DFT results

| Compound | Case | Method | Remark | Interaction energy at a separation of 0.7 Å [eV] | Interaction energy at a separation of 0.8 Å [eV] | Interaction energy at a separation of 0.9 Å [eV] | Interaction energy at a separation of 1 Å [eV] | Interaction energy at a separation of 1.1 Å [eV] | Interaction energy at a separation of 1.2 Å [eV] |
|---|---|---|---|---|---|---|---|---|---|
| single gas-phase pair of neutral F and Ne atoms | zero of energy at infinitely separated atoms, lowest electronic state obtained | scalar-relativistic MP2 | not checked against measurements | 74.09 | 45.27 | 30.07 | 21.95 | 15.46 | 9.731 |